{"compound": "Nb3Sn (triniobium tin)", "space_group": "No. 194", "method": "PW91", "electronic density of states near the Fermi level (within about 0.2 eV) [states/eV per atom]": 1.204}